{"formula": "monoclinic SrAu₂GeSe₂S₂", "sg": "C2, No. 5", "xc": "r2SCAN+rVV10", "modulus of rigidity [GPa]": 7.2, "elastic modulus [GPa]": 20.2, "Poisson's coefficient ν": 0.40, "density ρ [g/cc]": 6.40, "hydrostatic bulk modulus [GPa]": 31.0, "universal elastic anisotropy index": 17}
{"formula": "rhombohedral RbTl₂ScBr₆", "sg": "R3̄, No. 148", "xc": "HSE06", "theoretical band gap [eV]": 4.20}
{"formula": "orthorhombic KBi(C₂O₄)₂·5H₂O", "sg": "Fdd2, No. 43", "xc": "r2SCAN+rVV10", "effective mass of holes in the c direction [m_e]": 2.0, "hole eff. mass (b direction) [m_e]": 2.2, "mh* (∥ a) [m_e]": 7.8}
{"formula": "hexagonal ZrV₆Ge₆", "sg": "P6/mmm, No. 191", "xc": "r²SCAN", "Zr 4d orbital occupancy per atom": 3.1, "barycentre of the filled part of the Zr 4d band referenced to the Fermi energy [eV]": -2.45, "V 3d orbital occupancy per atom": 4.0, "barycentre of the filled part of the V 3d band referenced to the Fermi energy [eV]": -1.96, "Ge 4s orbital occupancy per atom": 1.4, "barycentre of the filled part of the Ge 4s band referenced to the Fermi energy [eV]": -9.08}
{"formula": "Y2Au2Zn3", "sg": "C2/m", "xc": "r²SCAN", "stiffness coefficient c11 [GPa]": 136, "stiffness coefficient c12 [GPa]": 83.9, "stiffness coefficient c13 [GPa]": 69.6, "stiffness coefficient c22 [GPa]": 148, "stiffness coefficient c23 [GPa]": 69.0, "stiffness coefficient c33 [GPa]": 129}
{"formula": "orthorhombic RuPt₂", "sg": "Immm, No. 71", "xc": "r²SCAN", "plasma frequency ωp [eV]": 6.78, "rms electron group velocity at EF [×10⁵ m/s]": 4.61, "ρ0λ product [×10⁻¹⁶ Ω m²]": 5.57, "lowest plasma frequency ωp [eV]": 6.39, "plasma frequency along the direction where it is highest [eV]": 7.47, "ρ0λ along the best axis [×10⁻¹⁶ Ω m²]": 4.67}
{"formula": "BaRuZnGa2", "sg": "P4/mmm", "xc": "r²SCAN", "interband ε2 at 0.5 eV": 0.74, "interband ε2 at 0.75 eV": 0.92, "interband ε2 at 1 eV": 1.1, "interband ε2 at 1.25 eV": 1.5, "interband ε2 at 1.5 eV": 4.2, "interband ε2 at 2 eV": 11}
{"formula": "tetragonal LaSc₅Al₄", "sg": "P4/mmm, No. 123", "xc": "r²SCAN", "reflectivity at 450 nm [%]": 58, "reflectivity at 550 nm [%]": 62, "reflectivity at 633 nm [%]": 62, "reflectivity at 650 nm [%]": 62}